First-principles data

ωB97M-V//ωB97X-D3(BJ) gives gaseous ReO(NMe2) (name: (dimethylamido)oxorhenium) a weight of Re-centered 6s orbitals in the vertical-ionization hole orbital of 49 %, a weight of Re-centered 5d orbitals in the vertical-ionization hole orbital of 44 %, a weight of O-centered 2p orbitals in the vertical-ionization hole orbital of 5 % and a r_rms of the orbital vacated on vertical ionisation of 1.6 Å.